DFT results

Compound & System & Functional & Remark & TS energy shift, covered minus clean surface, gas-referenced [eV] \\
\hline
reaction HI* → H* + I* on Ru(0001) precovered with 1.3 dmbd per nm² & 1.59 nm² cell, dmbd: 2,3-dimethylbutadiene & r²SCAN+rVV10//rev-vdW-DF2 & the same calculation in rev-vdW-DF2 missed its lab check on clean surfaces' barriers; the clean surface's value is doubtful; the clean surface's cell may differ in width & 0.24 \\